Simulation summary

crystal; case; functional; IP [eV]
MgS; (001) film, about 10 Å thick, with Cd for the outermost Mg; PBE; 4.80